First-principles data

With r²SCAN, we obtain for the Hg4MgSTe4 (100) surface (Imm2, no. 44) (film 9.1 angstroms in thickness) a mean distance to the nearest neighbour of 2.682 Å, a distance between the film's outermost nuclei of 8.252 Å and a shortest distance between two atoms of 2.394 Å.